First-principles data

We ran r2SCAN+rVV10 on UHSeS in R3m and found that its formation enthalpy is -1.12 eV per atom.